DFT results

With r2SCAN+U, we obtain for TiCrMg30O32 (#123) a volume of 9.4 Å³/atom.
With r2SCAN, we obtain for Pd3CdK4O8 (#12) a volume of 14.0 Å³/atom.
Calculations on C21H15NS2 (#2) with r2SCAN+rVV10 yield a volume of 10.3 Å³/atom.
With r2SCAN, we obtain for Ir3Mn (#25) a volume of 14.0 Å³/atom.